{"compound": "amorphous InGaZnO4 with a low mass density of 5.24 g cm⁻³", "system": "Zn atom (neighbours O at 1.89, 1.90 and 1.99 Å; nearest metal In at 3.30 Å; 2.07 Å from the defect) at an O vacancy (charge +2; the missing O was bonded to 1 Ga and 2 Zn; nearest metals Zn at 2.1 Å, Zn at 3.1 Å, Zn at 3.3 Å, Zn at 3.4 Å and In at 3.4 Å)", "method": "LAK ΔSCF on r²SCAN geometries", "remark": "not checked against measurements; a learned potential made the glass; includes a lasting rearrangement of the glass; without the cell's charged background, about 0.2 eV higher per unit of positive charge", "Zn 2p core-level binding energy shift relative to the Zn average in the defect-free film [eV]": 1.29}
{"compound": "wurtzite ZnO", "system": "S at the O position next to N at the O position, charge -1, atom: Zn with 1 N at 1.90 Å, 2 O at 2.00 to 2.01 Å and 1 S at 2.27 Å, 1.9 Å from the defect", "method": "r²SCAN ΔSCF", "remark": "such values missed their lab check, which had only other elements", "Zn 2p XPS chemical shift relative to the defect-free host [eV]": -0.85, "initial-state term of ΔEB(Zn 2p) (defective minus perfect crystal) [eV]": -0.23, "final-state term of the Zn 2p CLS (referenced to the defect-free bulk) [eV]": -0.62}